Computed values

tetragonal MoFe₂Ni₅ (space group I4/mmm) by PET-OMat-S (machine-learned potential) -> min. optical phonon freq. at Γ (imag. as negative) 99.96 cm^-1
tetragonal Pd₁₂AuPb₃ (space group P4/mmm) by PET-OMat-S (machine-learned potential) -> min. optical phonon freq. at Γ (imag. as negative) 38.36 cm^-1
trigonal Li₂MoF₆ (space group P312) by MACE-MPA-0 (machine-learned potential) -> min. optical phonon freq. at Γ (imag. as negative) 114.5 cm^-1
tetragonal HfZnPd₆ (space group P4/mmm) by PET-OMat-S (machine-learned potential) -> min. optical phonon freq. at Γ (imag. as negative) 52.72 cm^-1
tetragonal InBi (space group P4/nmm), under biaxial strain of +3% in the (100) plane by PBEsol -> min. optical phonon freq. at Γ (imag. as negative) 35.63 cm^-1
cubic PdTe (space group Fm3̄m), under biaxial strain of +1.5% in the (001) plane by optB88-vdW -> min. optical phonon freq. at Γ (imag. as negative) 115.2 cm^-1
tetragonal ordered Ca₃Sn₀.₅Si₀.₅O (space group P4/mmm) by SOGGA11 -> min. optical phonon freq. at Γ (imag. as negative) 24.93 cm^-1
tetragonal Mn₂Fe₅Zn (space group I4/mmm) by MACE-MPA-0 (machine-learned potential) -> min. optical phonon freq. at Γ (imag. as negative) 121.5 cm^-1